DFT results

## Ta at the Σ3 (111)[1-10] symmetric tilt grain boundary in fcc Rh, one solute atom per 0.75 nm²
r2SCAN results
remark: not checked against measurements; the host has moments that may be an artifact
free-surface segregation energy from a substitutional site in bulk Rh (negative if bound) (solute at its most stable site on either fracture surface): -0.41 eV